{"formula": "single molybdenum atom on the (111) face of rhodium", "xc": "PBEsol", "remark": "the same calculation in r2SCAN+rVV10 missed its lab check on barriers", "ΔE_hop, easy direction [eV]": 0.448}
{"formula": "Ru adatom on bare TiN(100)", "xc": "r²SCAN+rVV10", "remark": "this method missed its lab check on barriers", "ΔE_hop, easy direction [eV]": 0.377}